Simulation summary

[DFT-r2SCAN] c-BN, interstitial aluminum (Al_i), q = +1: distance from Al to N (the 3 nearest N) = 1.76 Å, stretching force constant between Al and N (the 3 nearest N) = 21.3 eV/Å², distance from Al to N (the 4th nearest N) = 1.79 Å, stretching force constant between Al and N (the 4th nearest N) = 17.8 eV/Å²